ordered Sb2S1.5Se1.5 (P2_1/m) by PET-MAD-S 1.6+D3(BJ) (machine-learned potential) -> modulus of rigidity (Hill average) 14.17 GPa, Young's modulus (Voigt–Reuss–Hill average) 35.56 GPa, ν_VRH 0.255
(100)-oriented BaCdPF surface (P4/nmm), 13.1 Å film by DFT (r2SCAN) -> average distance from each atom to its closest neighbor 2.600 Å, separation of the film's two opposite outermost atomic planes 10.90 Å, minimum interatomic distance 2.497 Å
Fe3Ni2 (P4/mmm), substitutional Pt impurity at the Ni site (site 2 of 2), 25% Pt by PW91 -> DOS near E_F (about ±0.4 eV) 0.791 states/eV per atom, spin polarization near E_F -57.13 %, net spin magnetisation per cell 18.74 Bohr magnetons, largest atomic spin magnetic moment 2.776 Bohr magnetons
(001)-oriented Na3AsS4 surface (I-43m), 17.5 Å film by DFT (LDA) (remark: doubtful: it includes the strain energy of another functional's geometry) -> surface energy 0.39 J m⁻²
Si2GeO6 (C2), substitutional Ag impurity at the Ge site, 1 in 4 by DFT (r2SCAN) -> net spin magnetisation per cell 1 Bohr magnetons, largest atomic spin magnetic moment 0.293 Bohr magnetons
(11-20)-oriented Cd3S2Se surface (P3m1), 4.3 Å film by DFT (PBE) -> VBM depth below vacuum 5.91 eV
ordered Hf0.75Zr0.25O2 (P-42m), neutral Hf-site vacancy (site 2 of 2), 24-atom cell by DFT (PBEsol) -> net spin magnetisation per cell 4 Bohr magnetons
Ge2SiC (P3m1), (11-20) surface, 5.3 Å film by DFT (r2SCAN) -> average distance from each atom to its closest neighbor 2.052 Å, separation of the film's two opposite outermost atomic planes 4.506 Å, minimum interatomic distance 1.875 Å
(100)-oriented rutile-type ZrO2 surface, 12.3 Å film by DFT (LDA) (remark: doubtful: it includes the strain energy of another functional's geometry) -> surface energy 1.40 J m⁻²; vs measured: ZrO2 (monoclinic, P21/c): mean surface energy 1.9 J/m² (surface enthalpy, derived from calorimetric data)
ordered Sn0.125Si0.875 (R3m), neutral antisite Sn on the Si sublattice (site 4 of 7), 32-atom cell by mBJ -> calculated widest gap in the density of states around E_F 0.391 eV, calculated highest occupied to lowest unoccupied eigenvalue gap 0.391 eV
(010)-oriented Ge2Sb2Te5 surface (Cm), 12.0 Å film by AM05 -> VBM depth below vacuum 4.44 eV
MoSeTe, neutral antisite Te on the Se sublattice (site 1 of 2) in a sheet, 36-atom cell, from the pure elements by DFT (PBEsol) -> formation energy E_f 0.45 eV
PtCoO2 (R-3m), (11-20) surface, 7.1 Å film by rev-vdW-DF2 (remark: doubtful: it includes the strain energy of another functional's geometry) -> surface energy 1.98 J m⁻²
W2MoS3Se3, substitutional Br impurity at the S site (site 2 of 3) in a sheet, 1 in 9 by HSE06@PBE -> CBM depth below vacuum 3.46 eV
(100)-oriented In2AlSb2As surface (Imm2), 4.4 Å film by hybrid DFT (HSE06) -> CBM depth below vacuum 3.45 eV
AgBiS (Pnma) by PET-MAD-S 1.6 (machine-learned potential) -> E_f -0.13 eV/atom
MoSSe (P3m1), free-standing 2D crystal, 4 layers by rev-vdW-DF2 (remark: doubtful) -> CBM depth below vacuum 5.98 eV
Cd2Hg2ZnS5 (Imm2), (100) surface, 8.1 Å film by DFT (PBEsol) -> calculated min. direct gap 1.167 eV
HfZr2Se6 (P-3m1) by PBE+D3(BJ) -> cell length a 3.733 Å, c-axis lattice parameter 18.15 Å
Hf2ZrCN2 (P-3m1), neutral N vacancy, 24-atom cell by DFT (r2SCAN) -> DOS near E_F (about ±0.4 eV) 0.264 states/eV per atom
ordered Hf0.75Ti0.25C (P4/mmm) by DFT (PBEsol) -> DOS near E_F (about ±0.2 eV) 0.145 states/eV per atom, modulus of rigidity (Hill average) 188.0 GPa, Young's modulus (Voigt–Reuss–Hill average) 450.6 GPa, elastic constant C11 493.1 GPa, elastic constant C12 149.3 GPa, elastic constant C13 104.1 GPa
IrPt7 (Cmmm), neutral Ir-site vacancy, 32-atom cell by DFT (PBE) -> DOS near E_F (about ±0.4 eV) 1.436 states/eV per atom
InGa2Al3P6 (Cm), substitutional Si impurity at the Ga site (site 2 of 2), 1 in 6 by DFT (PBEsol) -> cell length a 14.40 Å, b 3.948 Å, c-axis lattice parameter 9.213 Å, average distance from the impurity site to the 4 nearest atoms 2.295 Å, change in average atomic volume -0.399 %
(110)-oriented fcc Ca surface (Fm-3m), 5.8 Å film by PBE+D3(BJ) -> DOS near E_F (about ±0.2 eV) 1.620 states/eV per atom
BN (Fmm2), neutral N-site vacancy, 24-atom cell, B-rich by DFT (LDA) (remark: doubtful: it includes the strain energy of another functional's geometry) -> formation energy E_f 5.45 eV
(11-20)-oriented LaAlH6 surface (R-3m), 6.4 Å film by DFT (r2SCAN) -> calculated min. direct gap 3.240 eV
PtPdSi (I-4m2), substitutional Ni impurity at the Pd site, 1 in 8 by DFT (PBE) -> DOS near E_F (about ±0.4 eV) 0.423 states/eV per atom
HfNbAlC (P-6m2), substitutional Zr impurity at the Nb site (site 1 of 2), 25% Zr by DFT (PBE) -> DOS near E_F (about ±0.4 eV) 0.344 states/eV per atom
ZrTiV2Co4Si4 (Pm) by DFT (PBE) -> mean nearest-neighbour (NN) distance of titanium for a coordination number of 11 2.699 Å, mean nearest-neighbour (NN) distance of zirconium for a coordination number of 11 2.753 Å
AgP2BiSe6 (P21) by PET-OMat-S (machine-learned potential) -> Θ_D (elastic) 124.8 K
ordered Mg0.75Cd0.25O (Pm-3m) by DFT (PBEsol) -> compression modulus 153 GPa
NbTa3O8 (C2/m) by MACE-MPA-0 (machine-learned potential) -> V/N 12.1 Å^3/atom